crystal & space group & theory & result \\
\hline
cubic Cs4MnGe3Br12 & Im-3m, cubic & r²SCAN+U+rVV10 & electrons per atom (filled shells, Ge 4p) 1.7; electrons per atom (filled shells, Br 4p) 5.5; band centre from the valence band top (filled shells, Br 4p) -2.66 eV \\
triclinic CsTe2Se & P-1, triclinic & r²SCAN+rVV10 & electrons per atom (filled shells, Se 4p) 4.5; band centre from the valence band top (filled shells, Se 4p) -2.63 eV \\